At the ωB97M-V/SMD//B3LYP-D4 with no outer waters level, the water-solvated [Zr(C₂H₃O₂)(OH)₃(H₂O)₂] complex (distorted octahedral, singlet, ligand bound by 1 carboxyl O; ligand, in any protonation state: acetate) shows a Wiberg bond order from Zr to the ligand's carboxyl O of 0.47, a lowest Wiberg bond order from Zr to hydroxide of 0.85, a highest Wiberg bond order from Zr to hydroxide of 0.88, a lowest Wiberg bond order from Zr to water of 0.27 and a highest Wiberg bond order from Zr to water of 0.32.

According to scalar-relativistic r²SCAN, an isolated system of one neutral vanadium atom and one neutral copper atom (lowest-energy electronic solution found, vs. two non-interacting atoms) (remark: not checked against measurements; r2SCAN's free V atom has a configuration that isn't the lowest in CCSD(T)) has an interaction energy (1.4 Å apart) of 9.678 eV, an interaction energy (1.5 Å apart) of 5.666 eV, an interaction energy (1.6 Å apart) of 3.104 eV, an interaction energy (1.8 Å apart) of 0.060 eV and an interaction energy (2 Å apart) of -1.301 eV.

At the r2SCAN level, the O-site N dopant in amorphous InGaZnO (In/Ga/Zn = 5/1/6) (on a fourfold-coordinated O site with Zn (2.02, 2.03 Å) and In (2.17, 2.19 Å) neighbors in the defect-free host) (remark: a learned potential made the glass; not checked against measurements, and a related check on crystals missed; a single hole may be bound too weakly; one site in one model) shows a transition level below conduction band (+1/0) of 0.37 eV and a transition level above valence band (+1/0) of 0.65 eV.

According to rev-vdW-DF2, SiF₃CH₃(ads) → SiF₂CH₃(ads) + F(ads) on the W(110) surface (remark: this method missed its lab check; DFT didn't follow the whole path) has an activation barrier from the adsorbed reactant of 0.31 eV and an energy of the transition state relative to the gas-phase reactant of 0.01 eV.

According to r²SCAN+rVV10, the reaction Ge (adatom) + Ga (top layer) → Ge (top layer) + Ga (adatom) (an adatom's exchange into the top layer) on clean (112̄0) face of GaN (periodic surface cell, 1.14 nm²) has a zero-point correction to the activation barrier of -0.03 eV and a zero-point correction to the reaction energy of 0.01 eV.

According to RPBE ΔSCF on r²SCAN+rVV10 geometries, a Cl atom (bonded to Ta, and to Rh of the surface; one of 2 alike) of intact adsorbed TaCl5 on bare Rh(111) (coverage 1.01 per nm²) (remark: its lab check passed, but had no case like this) has a core-level Cl 2p3/2 binding energy (from the Fermi level, calibrated to one measured line) of 198.81 eV.

At the ωB97M-V//ωB97X-D3(BJ) level, the reactant complex of the gas-phase oxidative addition Rh(acac)(CO) + H2O → RhH(acac)(OH)(CO) (singlet; acac: acetylacetonate) (remark: not checked against measurements) shows an enthalpy at 298 K relative to the separated reactants of -99.7 kJ/mol.

At the harmonic transition-state theory on rev-vdW-DF2 level, the reaction Ru(hfac)(CO)* → Ru(hfac)* + CO* on Ru(0001) (hfac: hexafluoroacetylacetonate) (remark: this method missed its lab check on barriers) shows a log10 of the forward rate constant in s⁻¹ (200 °C) of 8.6, a log10 of the forward rate constant in s⁻¹ (300 °C) of 9.3, a log10 of the forward rate constant in s⁻¹ (400 °C) of 9.7 and a log10 of the backward rate constant in s⁻¹ (300 °C, per site at unit coverages) of 10.1.

According to binary-encounter-Bethe (BEB) theory on Hartree-Fock orbitals with an ωB97M-V threshold, gaseous dmp (name: 3-dimethylaminopropyl radical) (remark: not checked against measurements) has a total electron-impact ionization cross section at 50 eV of 14.4 Å², a total electron-impact ionization cross section at 70 eV of 15.4 Å², a total electron-impact ionization cross section at 100 eV of 15.1 Å², a total electron-impact ionization cross section at 200 eV of 12.0 Å², a total electron-impact ionization cross section at 500 eV of 7.05 Å² and a total electron-impact ionization cross section at 1000 eV of 4.28 Å².

At the r²SCAN+rVV10 level, the band of the bend of NH bonded to two Si (the higher in wavenumber of 2 such; 2 modes per cell) at the reacting site before the step N-H* + MoF6 → N-MoF5* + HF on β-Si3N4(0001) with 6.0 NH2 and 6.0 NH per nm² (1.5 nm² cell) (remark: such values missed their lab check in r2SCAN+rVV10) shows a harmonic wavenumber (intensity-weighted mean) of 1215 cm-1 and a harmonic wavenumber with D in place of H of 1031 cm-1.

According to dielectric-dependent range-separated hybrid r²SCAN, B on N's site beside a vacancy of N in free-standing monolayer h-BN (remark: the conduction band edge is a weakly bound state; such values missed their lab check) has a transition level below conduction band (+1/0) of 5.36 eV and a transition level below conduction band (0/-1) of 2.39 eV.

At the r²SCAN+rVV10 level, Hf₀.₅Zr₀.₅O₂, polar orthorhombic Pca21 structure, O sublattice 1.56% vacant with no charge compensation (-2% biaxially strained (001) film, disorder represented by a single Hf₁₆Zr₁₆O₆₃ SQS, concerted polarization flip, polar and spacer layers exchanging roles) shows a volume per cation site (at the transition state) of 32.60 Å³ and a calculated band gap (at the transition state) of 1.67 eV.

At the r²SCAN with HSE06 band edges level, palladium in an interstitial position (Pdᵢ) in β-gallium(III) oxide (growth conditions chosen to minimise the dopant's formation energy, Pd chemical potential 0 eV referenced to the element) (remark: a lower state may be missing; not checked against measurements) shows a formation energy with Fermi level at valence band top (charge +2) of -0.47 eV, a formation energy with Fermi level at valence band top (charge +1) of 1.60 eV, a formation energy with Fermi level at valence band top (charge 0) of 4.31 eV and a formation energy with Fermi level in mid gap of 3.70 eV.

According to DD-PBE0, O_i defect in amorphous In-Zn oxide, cation ratio In:Zn = 1:3 (at a site where it rests at charge 0 as a peroxide ion, with O bonded to Zn at 1.99 Å, In at 2.20 Å, In at 2.52 Å, and O bonded to Zn at 1.95 Å, In at 2.14 Å, Fermi level at the conduction band minimum, against ½O2) (remark: a learned potential made the glass; not checked against measurements, and a related check on crystals missed; one site in one model) has a formation energy (charge 0) of 0.86 eV and a formation energy (charge -2) of -0.57 eV.

According to r2SCAN, carbon in an interstitial position (Cᵢ) in Hf₂Si (dihafnium silicide) (space group I4/mcm) (remark: not checked against measurements) has a formation energy relative to that of C's most stable site (extreme Hf-rich limit, where a native defect costs no energy) of 1.96 eV, a formation energy relative to that of C's most stable site (extreme Si-rich limit, where a native defect costs no energy) of 0.00 eV and a formation energy relative to that of C's most stable site (chemical potentials midway between their two extremes) of 0.00 eV.

According to r²SCAN+rVV10, a C atom (bonded to 2 H and 2 C; the higher in binding energy of 2 such) of gaseous butanethiol (BuSH) (isolated molecular species) has a bond length C-H of 1.10 Å, a shortest bond length C-C of 1.52 Å and a longest bond length C-C of 1.53 Å.

At the r²SCAN-D4/SMD//B3LYP-D4 level, HCl-mediated In–P bond scission in the InP model cluster In(OH)₂(H₂O)-PH₂ in water (reactants plus 3 explicit H2O, preformed etchant complex conc. 1 M, incoming group attaches to the metal first) (remark: this method missed its lab check; the metal has fewer neighbors than in many solids, so may react far more easily than its film; the metal may hold too few waters; ωB97M-V's barriers on metals are below measured ones) shows a Gibbs energy barrier at 25 °C (largest rise from the reactants or any minimum reached first) of 77.6 kJ/mol and a log10 of the Eyring rate per bond in s⁻¹ (25 °C, 1 mol/L of preassociated etchant) of -0.8.

According to ωB97M-V/SMD//B3LYP-D4 with no outer waters, aqueous [Hg(NH2OH)(H2O)5]²⁺ (distorted octahedral, singlet, ligand bound by 1 amine N, protonated at O on N; ligand, in any protonation state: hydroxylamine) has an intrinsic atomic orbital charge on Hg of 1.47 e, an intrinsic atomic orbital charge on the NH2OH ligand of 0.15 e, a mean intrinsic atomic orbital charge per water ligand of 0.08 e and an intrinsic atomic orbital charge on the most positive H of 0.440 e.

According to PBE0-D3(BJ), the gas-phase reaction Zr(CF3)(OMe)3 → Zr(CF3)(OMe)2 + OMe (remark: not checked against measurements; a species has a lower, rearranged form) has a bond dissociation enthalpy at 298 K of 461.1 kJ/mol and a reaction entropy at 298 K and 1 bar of 173 J/(mol K).

According to HISS, missing O atom with H added, near the boundary of amorphous HfO₂ on amorphous In₂O₃ (z = 6.5 Å into amorphous In₂O₃, with z = 0 at interface 1) (remark: one site in one model; a lower structure may be missing; the passivant doesn't stay bonded at the defect; a nearby site is lower; a lower state of another sort isn't counted; its depth differs with its charge; not checked against measurements) has a binding energy (positive if bound) relative to a free H atom (Fermi level at the VBM of amorphous In2O3) of 6.46 eV, a binding energy (positive if bound) relative to a free H atom (Fermi level at mid-gap of amorphous In2O3) of 4.98 eV and a binding energy (positive if bound) relative to a free H atom (Fermi level at the CBM of amorphous In2O3) of 3.50 eV.

According to r²SCAN+rVV10, the band of the rock of CH3 bonded to Si (mixed with the wag of SiH2 bonded to C and Si; Si-C stretch of CH3 bonded to Si; the lower in wavenumber of 2 such; one mode per cell) at the reacting site before the step SiH2CH3* → SiH* + CH4(g) (at two bonded surface atoms (Si-SiH2CH3 and Si-H)) on H-terminated Si(110) (apart from the reaction site) (supercell cross-section 1.3 nm²) has a harmonic wavenumber of 670 cm-1 and a harmonic wavenumber with D in place of H of 497 cm-1.

At the binary-encounter-Bethe (BEB) theory on Hartree-Fock orbitals with an ωB97M-V threshold level, gaseous HfCl2(NH3) (name: amminedichlorohafnium) (remark: not checked against measurements; Hartree-Fock's electronic state may differ from DFT's; spin-contaminated) shows an electron-impact ionization rate coefficient (Maxwellian electrons, kT = 2 eV) of 1.8e-15 m³/s, an electron-impact ionization rate coefficient (Maxwellian electrons, kT = 3 eV) of 8.1e-15 m³/s, an electron-impact ionization rate coefficient (Maxwellian electrons, kT = 5 eV) of 3.4e-14 m³/s and an electron-impact ionization rate coefficient (Maxwellian electrons, kT = 10 eV) of 1.3e-13 m³/s.

According to LC-ωPBE-D3(BJ)/SMD//B3LYP-D4, the wet-etch step in which aqueous F⁻ breaks the Si-Sn bond of the SiGeSn cluster model Si(OH)₃-SnH₃ (associative pathway, 3 additional explicit waters, etchant concentration 1 mol/L) (remark: this method missed its lab check) has a Gibbs energy barrier at 25 °C (largest rise from the reactants or any minimum reached first) of 43.0 kJ/mol and a log10 of the Eyring rate per bond in s⁻¹ (25 °C, 1 mol/L of etchant) of 5.3.

At the transition-state theory on optB88-vdW//r²SCAN+rVV10 level, the reaction SiH3Cl → SiH3* + Cl* (opening one of the surface's Si-O bonds) on dried a-SiO₂ with strained, exposed Si sites and 1.4 free OH/nm² (cell footprint 1.45 nm², gas pressure set to 10 Pa) (remark: r2SCAN+rVV10 missed its lab check on sticking probabilities; an unconfirmed saddle; one patch of a glass that a learned potential made; the product can fall back, so it assumes a further step that takes 1 s; the slab has a lower form; with estimated vibrations) shows a log10 of the net rate per site in s⁻¹, ignoring competing reactions (150 °C) of 1.8, a log10 of the net rate per site in s⁻¹, ignoring competing reactions (250 °C) of -0.1, a log10 of the net rate per site in s⁻¹, ignoring competing reactions (350 °C) of -2.1 and a log10 of the net rate per site in s⁻¹, ignoring competing reactions (450 °C) of -3.6.

According to B3LYP-D4/C-PCM with no outer waters, [Ru(S₂O₃)(H₂O)₅]⁺ dissolved in water (octahedral, doublet, ligand bound by 1 S; ligand, in any protonation state: thiosulfate) has a highest harmonic wavenumber of 3794 cm-1.

According to PBEsol, GaN (wurtzite), La content 33.3% of cation sites ((0001) film, biaxial strain ε = -1%, one quasi-random cation arrangement in a Ga₃₂La₁₆N₄₈ cell) (remark: not checked against measurements) has a lattice constant a of 3.397 Å and a lattice constant c of 5.559 Å.

According to LDA, wurtzite AlN with Gd on 8.33% of the cation sites ((0001) film at -3% biaxial strain, one quasi-random Al44Gd4N48 cell, uniform polarization reversal through the layered hexagonal structure) (remark: the same calculation in r2SCAN+rVV10 missed its lab check; real films switch at far lower fields) has an intrinsic coercive field from the path's steepest slope (forward) of 59.0 MV/cm and an intrinsic coercive field from the path's steepest slope (backward) of 60.2 MV/cm.

According to PBEsol, the asymmetric 44.4° grain boundary (1 -11 5)/(-1 -1 1) (Σ21) in fcc Al (remark: not checked against measurements; sensitive to the k-points) has a grain boundary energy of 0.57 J/m².

At the transition-state theory on PBEsol with r²SCAN+rVV10's prefactor level, an isolated Cu adatom on Cu(100) with 0.25 ML of Al substituted into the surface layer (remark: not checked against measurements; the added element's arrangement is assumed) shows a rate per path of hopping in the easiest direction (25 °C) of 330 s⁻¹, a rate per path of hopping in the easiest direction (100 °C) of 35000 s⁻¹, a rate per path of hopping in the easiest direction (250 °C) of 6.9e+06 s⁻¹ and a rate per path of hopping in the easiest direction (400 °C) of 1.3e+08 s⁻¹.

According to LAK on r²SCAN geometries, an O atom (neighbours Ga at 1.79 Å (which has 3 O), Zn at 1.89 Å (4 O), Zn at 1.91 Å (5 O); 2.78 Å from the defect) at an O vacancy (charge +1; the missing O was bonded to 2 Ga and 1 Zn; nearest metals Ga at 1.7 Å, Ga at 1.9 Å, Zn at 2.6 Å, Zn at 2.8 Å and Ga at 3.3 Å) in amorphous Ga-Zn oxide (Ga:Zn = 1:1) (remark: a learned potential made the glass; it may ionize in a larger cell; this form is never the stable one in HSE06) has a net s spin on the atom (in its PAW sphere) of 0.005 electrons and a net p spin on the atom (in its PAW sphere) of 0.049 electrons.

According to optB88-vdW//rev-vdW-DF2, SiH3CH2CHCH2 adsorbed on Si-terminated PtSi(011) (axes b < a < c) (remark: the same calculation in rev-vdW-DF2 missed its lab check on binding energies) has a harmonic free energy of adsorption at 10 Pa (200 °C) of -0.30 eV, a harmonic free energy of adsorption at 10 Pa (300 °C) of -0.02 eV and a harmonic free energy of adsorption at 10 Pa (400 °C) of 0.27 eV.

At the harmonic transition-state theory on rev-vdW-DF2 level, the reaction ScCp2Cl* + AlCl3* → ScCp2* + AlCl4* on Al/Sc-terminated Al3Sc(111) (remark: this method missed its lab check on barriers; further bonds break past the saddle) shows a log10 of the forward rate constant in s⁻¹ (200 °C, per site at unit coverages) of 6.0, a log10 of the forward rate constant in s⁻¹ (300 °C, per site at unit coverages) of 7.2, a log10 of the forward rate constant in s⁻¹ (400 °C, per site at unit coverages) of 8.1 and a log10 of the backward rate constant in s⁻¹ (300 °C, per site at unit coverages) of 13.1.